| crystal | symmetry | case | method | result |
|---|---|---|---|---|
| AgSbSe | Pnma | - | HSE06 hybrid DFT | maximum first-shell bond length around antimony 2.886 Å |
| chalcostibite CuS₂Sb | - | -1.2% uniaxial strain along [010] | HSE06 hybrid DFT | maximum first-shell bond length around antimony 2.559 Å; average strain perpendicular to the loading direction 0.288 % |
| orthorhombic ordered CsMg₀.₅Cd₀.₅Sb₀.₇₅As₀.₂₅ | Fmm2 | at 1.5 GPa | r2SCAN meta-GGA | maximum first-shell bond length around antimony 2.947 Å; relative volume change -6.098 % |
| stibnite Sb2S3 | Pnma | - | HSE06+D3 | maximum first-shell bond length around antimony 2.821 Å |
| orthorhombic Cl₈OPSb | Pnma | at 1.5 GPa | r2SCAN+D3(BJ) | maximum first-shell bond length around antimony 2.389 Å; relative volume change -9.039 % |
| SbSe | Imm2 | -1.5% biaxial strain in the (010) plane | r2SCAN+D3(BJ) | maximum first-shell bond length around antimony 3.064 Å; strain perpendicular to the (010) plane 0.248 % |
| orthorhombic In₄NSb₃ | I222 | - | DFT (PBEsol) | maximum first-shell bond length around antimony 3.333 Å |
| orthorhombic Ga₃In₃PSb₅ | Pmm2 | -1.2% biaxial strain in the (001) plane | r2SCAN meta-GGA | maximum first-shell bond length around antimony 3.838 Å; strain perpendicular to the (001) plane 5.025 % |
| monoclinic ordered Ga₀.₂₅Al₀.₇₅P₀.₅Sb₀.₅ | Cm | +3% biaxial strain in the (001) plane | HSE06 hybrid DFT | maximum first-shell bond length around antimony 2.718 Å; strain perpendicular to the (001) plane -2.187 % |
| GaB4As3PSb | P1 | -2% biaxial strain in the (100) plane | r2SCAN meta-GGA | maximum first-shell bond length around antimony 2.284 Å; strain perpendicular to the (100) plane 0.846 % |
| monoclinic ordered Sb₂AsTe₀.₅S₁.₅ | Cm | +0.8% uniaxial strain along [010] | HSE06+D3 | maximum first-shell bond length around antimony 2.817 Å; average strain perpendicular to the loading direction -0.319 % |
| monoclinic Al₆AsGa₂N₄Sb₃ | Cm | +4.5% uniaxial strain along [010] | r2SCAN meta-GGA | maximum first-shell bond length around antimony 2.975 Å; average strain perpendicular to the loading direction -0.862 % |
| triclinic ordered ZnSn₀.₅Ge₀.₅As₀.₅Sb₁.₅ | P1 | at 1 GPa | DFT (PBEsol) | maximum first-shell bond length around antimony 2.806 Å; relative volume change -1.781 % |
| In4GaSb2As3 | Cm | +0.5% biaxial strain in the (100) plane | r2SCAN meta-GGA | maximum first-shell bond length around antimony 2.834 Å; strain perpendicular to the (100) plane -0.317 % |
| monoclinic ordered Al₀.₅In₀.₅B₄P₃Sb₂ | Pm | +2% uniaxial strain along [010] | HSE06 hybrid DFT | maximum first-shell bond length around antimony 2.257 Å; average strain perpendicular to the loading direction -0.315 % |
| monoclinic ordered Ga₀.₄Al₀.₆As₀.₂Sb₀.₈ | Cm | +2% uniaxial strain along [010] | HSE06 hybrid DFT | maximum first-shell bond length around antimony 2.679 Å; average strain perpendicular to the loading direction -0.479 % |
| monoclinic Bi₂S₂Sb | C2/m | +3% biaxial strain in the (001) plane | HSE06 hybrid DFT | maximum first-shell bond length around antimony 3.832 Å; strain perpendicular to the (001) plane -2.337 % |
| BaSbH | P1 | - | DFT (PBEsol) | maximum first-shell bond length around antimony 2.930 Å |
| MgZnBiSbN4 | Pc | -1% biaxial strain in the (001) plane | r2SCAN meta-GGA | maximum first-shell bond length around antimony 2.031 Å; strain perpendicular to the (001) plane 1.583 % |
| monoclinic Bi₅La₆Sb | C2/m | -0.75% uniaxial strain along [100] | r2SCAN meta-GGA | maximum first-shell bond length around antimony 3.296 Å; average strain perpendicular to the loading direction 0.229 % |